{"formula": "Zr4Mo4CN7", "sg": "Pm", "case": "neutral V_Mo (site 1 of 4), 32-atom supercell", "xc": "PBEsol", "density of electronic states g(E) within roughly 0.4 eV on either side of the Fermi level [states/eV per atom]": 0.346}
{"formula": "Hf2CoCu3Al2", "sg": "P3m1", "xc": "SOGGA11", "density of electronic states g(E) within roughly 0.4 eV on either side of the Fermi level [states/eV per atom]": 0.521}
{"formula": "W4Ni11Pt", "sg": "I-42m", "xc": "PBEsol", "density of electronic states g(E) within roughly 0.4 eV on either side of the Fermi level [states/eV per atom]": 0.394}
{"formula": "Ca2MgRh4As3", "sg": "P-4m2", "case": "Si_As (4-fold site), 1-in-12 replacement", "xc": "HSE06", "density of electronic states g(E) within roughly 0.4 eV on either side of the Fermi level [states/eV per atom]": 0.290}
{"formula": "ScZr3Zn8", "sg": "P3m1", "case": "Ta substituting for Zr (next to 12 Zn and 4 Zr), 1 in 9", "xc": "LDA", "density of electronic states g(E) within roughly 0.4 eV on either side of the Fermi level [states/eV per atom]": 0.920}
{"formula": "HfZr5N5", "sg": "P-1", "case": "Mo_Zr (site 3 of 3), 1-in-15 replacement", "xc": "PBEsol", "density of electronic states g(E) within roughly 0.4 eV on either side of the Fermi level [states/eV per atom]": 0.384}
{"formula": "FePd4", "sg": "I4/m", "xc": "LDA", "density of electronic states g(E) within roughly 0.4 eV on either side of the Fermi level [states/eV per atom]": 1.167, "spin polarisation of the electronic states near the Fermi level [%]": -29.51, "largest atomic spin magnetic moment [μ_B]": 3.165}
{"formula": "MgPt2Zn2Ga2", "sg": "R-3m", "case": "Ni_Pt, 1-in-8 replacement", "xc": "r2SCAN+rVV10", "density of electronic states g(E) within roughly 0.4 eV on either side of the Fermi level [states/eV per atom]": 0.252}
{"formula": "Y5NiPb3", "sg": "P6_3/mcm", "case": "neutral V_Pb, 36-atom supercell", "xc": "r2SCAN+rVV10", "density of electronic states g(E) within roughly 0.4 eV on either side of the Fermi level [states/eV per atom]": 0.707}
{"formula": "PtPd3Ga4", "sg": "R3", "case": "Zn_Ga (next to 6 Ga, 6 Pd and 1 Pt), 1-in-16 replacement", "xc": "PBEsol", "remark": "doubtful: the k-mesh, or the interpolation on it, may be too coarse", "density of electronic states g(E) within roughly 0.4 eV on either side of the Fermi level [states/eV per atom]": 0.319}
{"formula": "MgV2O4", "sg": "I41/amd", "case": "W substituting for V, 1 in 8", "xc": "PBEsol+U", "density of electronic states g(E) within roughly 0.4 eV on either side of the Fermi level [states/eV per atom]": 0.203, "spin polarisation of the electronic states near the Fermi level [%]": -4.67, "net spin magnetic moment per cell [μ_B]": 1.519, "largest atomic spin magnetic moment [μ_B]": 2.259}
{"formula": "Sc4IrPt2Zn", "sg": "R-3m", "case": "neutral Pt_Ir, 32-atom supercell", "xc": "HSE06", "density of electronic states g(E) within roughly 0.4 eV on either side of the Fermi level [states/eV per atom]": 0.398}
{"formula": "VPt2Pd", "sg": "P4/mmm", "case": "neutral vanadium-on-palladium antisite, 32-atom supercell", "xc": "PBEsol", "density of electronic states g(E) within roughly 0.4 eV on either side of the Fermi level [states/eV per atom]": 1.055, "spin polarisation of the electronic states near the Fermi level [%]": 53.71, "net spin magnetic moment per cell [μ_B]": 10.13, "largest atomic spin magnetic moment [μ_B]": 1.465}
{"formula": "Sr2NiCu3Si2", "sg": "P3m1", "case": "neutral B_i, 32-atom supercell", "xc": "HSE12", "density of electronic states g(E) within roughly 0.4 eV on either side of the Fermi level [states/eV per atom]": 0.241}
{"formula": "Mn2Ni9Sb", "sg": "P4/mmm", "case": "Pb_Sb, 1-in-4 replacement", "xc": "BEEF-vdW", "density of electronic states g(E) within roughly 0.4 eV on either side of the Fermi level [states/eV per atom]": 0.918, "spin polarisation of the electronic states near the Fermi level [%]": -0.39, "net spin magnetic moment per cell [μ_B]": 40.03, "largest atomic spin magnetic moment [μ_B]": 3.282}
{"formula": "Ag4Cu5", "sg": "C2/m", "xc": "PBEsol", "density of electronic states g(E) within roughly 0.4 eV on either side of the Fermi level [states/eV per atom]": 0.288}
{"formula": "LaCu3Ga4", "sg": "P4/mmm", "case": "neutral Ga_Cu (8-fold site), 32-atom supercell", "xc": "HSE06", "density of electronic states g(E) within roughly 0.4 eV on either side of the Fermi level [states/eV per atom]": 0.382}
{"formula": "AuCu7Sn8", "sg": "P2/m", "case": "neutral H_i, 32-atom supercell", "xc": "MS-B86bl", "density of electronic states g(E) within roughly 0.4 eV on either side of the Fermi level [states/eV per atom]": 0.321}
{"formula": "BaIrSnGe", "sg": "P4/nmm", "case": "Pt_Ir, 1-in-8 replacement", "xc": "PBEsol", "density of electronic states g(E) within roughly 0.4 eV on either side of the Fermi level [states/eV per atom]": 0.506}
{"formula": "Sc4ZrPd5", "sg": "P4/mmm", "case": "Mg_Sc (site 2 of 2), Mg doping level: 12.5%", "xc": "HSE06", "density of electronic states g(E) within roughly 0.4 eV on either side of the Fermi level [states/eV per atom]": 0.590}
{"formula": "ScPdAuAg", "sg": "I-4m2", "xc": "HSE06", "density of electronic states g(E) within roughly 0.4 eV on either side of the Fermi level [states/eV per atom]": 0.329}
{"formula": "In2AlTe4", "sg": "I-42m", "xc": "optB88-vdW", "density of electronic states g(E) within roughly 0.4 eV on either side of the Fermi level [states/eV per atom]": 0.396}
{"formula": "CaCoPdGe2", "sg": "I-4m2", "xc": "r2SCAN", "density of electronic states g(E) within roughly 0.4 eV on either side of the Fermi level [states/eV per atom]": 0.494, "spin polarisation of the electronic states near the Fermi level [%]": -3.52, "largest atomic spin magnetic moment [μ_B]": 1.302}
{"formula": "W5Mo7", "sg": "P2/m", "xc": "r2SCAN+D3(BJ)-ATM", "density of electronic states g(E) within roughly 0.4 eV on either side of the Fermi level [states/eV per atom]": 0.526}